Computed values

With optB86b-vdW on r²SCAN geometries, we obtain for chromium diffusion via vacancies in Ti2N (P42/mnm, #136) (occupying the Ti lattice site, associated with a missing Ti atom) a magnetic moment of the chromium atom in the minimum-energy configuration of 0 μ_B.

With r²SCAN, we obtain for Cr migration by the interstitial mechanism in Hf (P63/mmc) a magnetic moment of the chromium atom in the minimum-energy configuration of 1.32 μ_B, a relaxation volume in the lowest-energy state of 14.6 Å³ and a minimum Cr-Hf distance in the ground state of 2.27 Å.

Calculations on Cr migration by the vacancy mechanism in ScAl (Pm-3m) (on Al's site, paired with a vacancy of Al) with optB86b-vdW on r²SCAN geometries yield a magnetic moment of the chromium atom in the minimum-energy configuration of 2.00 μ_B.

Calculations on the point defect Cr_Ni in AlNi (Pm-3m, #221) with optB86b-vdW on r²SCAN geometries yield a Cr magnetic moment of 2.31 μ_B.

With optB86b-vdW on r²SCAN geometries, we obtain for Cr migration by the vacancy mechanism in MoP (P-6m2) (on Mo's site, paired with a vacancy of Mo) a magnetic moment of the chromium atom in the minimum-energy configuration of 0 μ_B.

Calculations on Cr on Nb's site in Nb (Im-3m) with RPBE on r²SCAN geometries yield a Cr magnetic moment of 1.93 μ_B.